Calculated properties

Within HSE06, a Mg–Sc defect pair (Mg(Si)–Sc(Si)) in 4H-SiC (4H polytype, charge -1, spin 1, on the hexagonal site of Si and the quasi-cubic site of Si, about C1 symmetry, nucleus: Si with 4 C at 1.81 to 1.89 Å, 1.81 Å from the atom with the most spin) (remark: the ground state is unsure; the isotropic part lacks core polarization) is found to have a ²⁹Si principal hyperfine coupling constant (smallest in magnitude) of 13.3 MHz, a median-magnitude eigenvalue of A(²⁹Si) of 13.7 MHz and a largest-magnitude principal component of A(²⁹Si) of 14.3 MHz.